Simulation summary

formula & space group & functional & formation enthalpy [eV atom⁻¹] \\
\hline
SnSb₄Se₈ & F4̄3m & r2SCAN+rVV10 & -0.3 \\
FeBe12 & I4/mmm & r²SCAN & 0.0 \\